Simulation summary

Compound	Case	Method	Remark	Result
bare (101) surface of anatase TiO2	O atom (bonded to C and Si, and to Ti of the surface) of intact adsorbed SiMe3(OMe), surface coverage 0.86 nm⁻²	r²SCAN+rVV10	-	O–C bond length 1.45 angstrom; O–Si bond length 1.71 angstrom; bond length between adsorbate O and surface Ti 2.27 angstrom; perpendicular height above the outermost heavy atom of the adsorbate-free substrate 1.4 angstrom
bare m-HfO2(001) surface	O atom (bonded to C, and to 2 Hf of the surface) of intact adsorbed CO2, surface coverage 0.95 nm⁻²	r²SCAN+rVV10	the surface is metastable, as it has a lower form	O–C bond length 1.31 angstrom; minimum O–Hf bond distance to the substrate 2.28 angstrom; longest adsorbate–surface O–Hf bond 2.30 angstrom; perpendicular height above the outermost heavy atom of the adsorbate-free substrate 0.3 angstrom